At the r²SCAN+U level, DyNiO4Pt (P-1) shows a cell volume per atom of 12 Å^3/atom.
At the OFR2 level, AlMn2 (I4/mmm) shows a calculated Eg of 0.0 eV.
According to r2SCAN, Ir4Si3 (R-3m) has a cell volume per atom of 14 Å^3/atom.
According to r²SCAN+U, CuLaO6RuSr (Pc) has a net magnetisation per magnetic atom with non-collinear spins allowed of 0.00 Bohr magnetons.